Simulation summary

HSE06 hybrid DFT run on W6Cu7 (R-3m, No. 166), uniaxially strained by +3% along [1-100] finished: density of electronic states g(E) within roughly 0.4 eV on either side of the Fermi level = 0.448 states/eV per atom
r2SCAN+D3(BJ) run on Hf4ZrS9Te (P3m1), +1% biaxial strain in the (0001) plane, other dimensions held finished: density of electronic states g(E) within roughly 0.4 eV on either side of the Fermi level = 0.186 states/eV per atom, energy relative to the unstrained structure = 2.018 meV per atom, direction-averaged in-plane stress σ_ip (positive for tension) = 1.565 GPa
AM05 run on NbRu3O8 (C2/m, No. 12), under an applied pressure of 20 GPa finished: density of electronic states g(E) within roughly 0.4 eV on either side of the Fermi level = 0.661 states/eV per atom
vdW-DF2 run on Ag3Rh3Ir6Al4 (Cm), at 2 GPa finished: density of electronic states g(E) within roughly 0.4 eV on either side of the Fermi level = 0.851 states/eV per atom